{"compound": "3R-MoTe2", "space_group": "R3m, No. 160", "method": "PBEsol on HSE06 bands + SOC", "remark": "doubtful", "μh (300 K, perpendicular to the strained plane) [cm2/V·s]": 23.22}
{"compound": "GeSi3C3Sn", "space_group": "Cm, No. 8", "system": "+1% equibiaxial strain in (010)", "method": "PBEsol on HSE06 bands + SOC", "remark": "doubtful", "μh (300 K, perpendicular to the strained plane) [cm2/V·s]": 46.24}
{"compound": "wurtzite BP", "space_group": "P63mc", "system": "-1% biaxial strain in the (0001) plane", "experiment": "unstrained BP (F-43m): hole mobility 500 cm²/(V s) (300 K, drift mobility, purest material)", "method": "PBEsol on HSE06 bands + SOC", "μh (300 K, perpendicular to the strained plane) [cm2/V·s]": 1667}
{"compound": "InScY2N4", "space_group": "P4mm, No. 99", "method": "PBEsol on HSE06 bands + SOC", "remark": "doubtful", "μh (300 K, perpendicular to the strained plane) [cm2/V·s]": 20.34}
{"compound": "SnSi2", "space_group": "I-4m2, No. 119", "method": "PBEsol on HSE06 bands + SOC", "remark": "doubtful", "μh (300 K, perpendicular to the strained plane) [cm2/V·s]": 3456}
{"compound": "wurtzite BeTe", "space_group": "P63mc", "system": "-1.2% biaxial strain in the (0001) plane", "experiment": "unstrained BeTe (zincblende, F-43m): hole mobility 20 cm²/(V s) (298 K)", "method": "PBEsol on HSE06 bands + SOC", "μh (300 K, perpendicular to the strained plane) [cm2/V·s]": 458.0}
{"compound": "wurtzite BeSe", "method": "PBEsol on HSE06 bands + SOC", "remark": "doubtful", "μh (300 K, perpendicular to the strained plane) [cm2/V·s]": 389.9}